Calculated properties

Within rev-vdW-DF2, the reaction Ti(N(CH3)2)(NH2)* → Ti(NH2)* + N(CH3)2* on N/Ti-terminated TiN(100) is found to have a transition-state Ti–N bond length for the bond being broken of 3.61 Å, a modulus of the imaginary harmonic frequency of the transition structure on a rigid slab of 16 cm⁻¹, a q_ads(TS), net Bader charge of -0.30 e and a ZPE(TS) − ZPE(reactant state) of -0.04 eV.